First-principles data

PET-OMat-S+D3(BJ) (machine-learned potential) predicts that ZrSe2I2 [C2/m, #12] (remark: without LO-TO splitting) has an ω_max(Γ) of 307 cm^-1.